An Al$_{\mathrm{Co}}$ center in LaCo$_{2}$ [Fd$\bar{3}$m] (sublattice concentration 1/16) was studied in r²SCAN (remark: doubtful: it includes the strain energy of another functional's geometry), where its substitution energy equals -0.63 eV.

A Zn$_{\mathrm{Cd}}$ center in CdInSbSe [R3m] (sublattice concentration 1/7) was studied in GGA-PBEsol, where its substitution energy equals 0.12 eV.

A Zn$_{\mathrm{Ga}}$ center in LiCuGa$_{2}$Se$_{4}$ [I$\bar{4}$2m] (sublattice concentration 1/10) was studied in HSE (remark: doubtful: it includes the strain energy of another functional's geometry), where its substitution energy equals 0.99 eV.

A Pb$_{\mathrm{Bi}}$ center (next to 3 S and 3 Te) in Bi$_{3}$Sb$_{3}$S$_{4}$Te$_{5}$ [P1] (sublattice concentration 1/6) was studied in LDA (remark: doubtful: it includes the strain energy of another functional's geometry), where its substitution energy equals 0.11 eV.

A Se$_{\mathrm{N}}$ center in AgNCO [P2$_{1}$/m] (sublattice concentration 1/12) was studied in LDA (remark: doubtful: it includes the strain energy of another functional's geometry), where its substitution energy equals 3.51 eV.

A Ga$_{\mathrm{In}}$ center in YScInAl [P4mm] (sublattice concentration 1/8) was studied in HSE, where its substitution energy equals -0.14 eV.

Within HSE, an Al$_{\mathrm{Zn}}$ center (site 1 of 4) in BeZn$_{7}$Te$_{8}$ [Amm2] (sublattice concentration 1/14) (remark: doubtful: it includes the strain energy of another functional's geometry) is found to have a substitution energy of 1.71 eV.

A F$_{\mathrm{O}}$ center (next to 3 Ge) in GeSiO$_{4}$ [Pmmm] (sublattice concentration 1/32) was studied in GGA-PBEsol, where its substitution energy equals 2.30 eV.

Within MACE-MPA-0 (machine-learned potential), a Ti$_{\mathrm{Sc}}$ center in ScIn$_{2}$N$_{3}$ [P$\bar{3}$m1] (sublattice concentration 1/4) is found to have a substitution energy of 1.02 eV.

Within PET-OMAD-S (machine-learned potential), Ge substituting for In in Ba5Pt2In [Fmmm] (1 in 4) is found to have a substitution energy of -0.28 eV.

A Ti$_{\mathrm{V}}$ center in VWTaC$_{3}$ [P3m1] (sublattice concentration 1/4) was studied in WC (remark: doubtful: it includes the strain energy of another functional's geometry), where its substitution energy equals -1.24 eV.

A Ga$_{\mathrm{Ge}}$ center (site 1 of 3) in Ti$_{5}$Pt$_{3}$Ni$_{2}$Ge$_{5}$ [C2] (sublattice concentration 1/10) was studied in r²SCAN+SOC (remark: doubtful: it includes the strain energy of another functional's geometry), where its substitution energy equals 0.65 eV.

Within GGA-PBEsol, a Fe$_{\mathrm{In}}$ center in rock-salt indium(III) nitride [Fm$\bar{3}$m] (sublattice concentration 1/16) is found to have a substitution energy of 1.43 eV.

In substituting for Mn in Heusler MnCo2Si [Fm-3m] (1 in 8) was studied in PET-OMat-S (machine-learned potential), where its substitution energy equals 2.03 eV.

Within r²SCAN-L, a Ti$_{\mathrm{V}}$ center (site 1 of 2) in Ta$_{3}$NbV$_{2}$C$_{6}$ [P4mm] (sublattice concentration 1/8) (remark: doubtful: it includes the strain energy of another functional's geometry) is found to have a substitution energy of -1.31 eV.

A Cu$_{\mathrm{Ti}}$ center in NiAs-type titanium(II) selenide (sublattice concentration 1/18) was studied in PET-OMat-S (machine-learned potential), where its substitution energy equals 1.71 eV.